DFT results

Within optB88-vdW, VAu5 (space group P2/m) (-0.75% biaxial strain in the (001) plane) is found to have a magnetic moment per atom of 0.00 μB per atom.
Within r2SCAN+rVV10, L12 Ni3In is found to have a magnetic moment per atom of 0.24 μB per atom.